Computed values

Task: estimate the rMS-RPBEl result for orthorhombic NiGe [Pnma] (-2% isotropic strain within the (001) plane).
Answer: electronic DOS in a window of about ±0.2 eV centered on the Fermi energy 0.344 states/eV per atom

Q: What does LDA give for Ag2InGaSeTe3 [P1] (at 2 GPa)?
A: The mean atomic volume is 28 Å^3/atom.

Task: estimate the PBEsol result for tetragonal SrYGa [P4/nmm].
Answer: ΔEf -0.4 eV per atom

Task: estimate the GFN1-xTB (tight binding) result for tetragonal B2NP [P-4m2] (+1.5% isotropic strain within the (110) plane) (remark: without LO-TO splitting).
Answer: highest phonon wavenumber at q = 0 (without LO–TO splitting) 925 1/cm

Q: What does HSE12s give for tetragonal SrNi2As2 [I4/mmm] (under biaxial strain of +3% in the (100) plane, other dimensions fixed) (remark: without LO-TO splitting)?
A: The highest phonon wavenumber at q = 0 (without LO–TO splitting) is 233 1/cm.

Q: What does SevenNet-0 (machine-learned potential) give for NbW2CN2 [Cm]?
A: The lowest optical-branch frequency at the BZ center (negative for an imaginary mode) is 97.92 1/cm.

Q: What does PBEsol give for Al2TaNbO8 [Immm]?
A: The mean atomic volume is 10 Å^3/atom.

Q: What does GFN1-xTB (tight binding) give for 10H-SiC [P3m1] (at 12 GPa)?
A: The calculated Eg is 2.3 eV.
As measured, SiC (2H, P63mc) at ambient pressure has a band gap of 3.3 eV.

Task: estimate the HSE06 result for wolframite-type NiMoO4 (+2% isotropic strain within the (010) plane) (remark: not the ground state).
Answer: mean atomic volume 11 Å^3/atom

Q: What does N12 give for Cd3Hg2S4Te [Imm2] (remark: without LO-TO splitting)?
A: The highest phonon wavenumber at q = 0 (without LO–TO splitting) is 270 1/cm.

Q: What does HSE06+D3(BJ) give for monoclinic SrSc2O4 [C2/m]?
A: The calculated min. direct gap is 5.121 eV.

Task: estimate the PBEsol result for γ-Ge3N4 [Fd-3m] (+1% uniaxial strain along [001]).
Answer: lowest optical-branch frequency at the BZ center (negative for an imaginary mode) 145.8 1/cm